DFT results

The reaction O-H* + Ta(NtBu)(NMe2)3 → O-Ta(NtBu)(NMe2)2* + HNMe2 (Ta(NtBu)(NMe2)3 = (tert-butylimido)tris(dimethylamido)tantalum) on OH-terminated amorphous SiO₂ (4.1 OH nm⁻²) (cell footprint 1.45 nm², gas pressure set to 10 Pa) was studied in transition-state theory on r2SCAN+rVV10 (remark: not checked against measurements; one patch of a glass that a learned potential made; the slab has a lower form), where its −k_B d ln k_des/d(1/T) of the gaseous product at 250 °C equals 0.66 eV, its lg(A/s⁻¹), desorption of the gaseous product, T = 250 °C equals 18.3 and its 250 °C desorption rate constant of the gaseous product, as log10(k/s⁻¹) equals 11.9.